DFT results

Nb$_{2}$Se$_{3}$ (niobium selenide) in P2$_{1}$/m, +3.6% equibiaxial strain in (100) by optB88-vdW => density of states within about 0.2 eV of the Fermi energy 0.547 states/eV per atom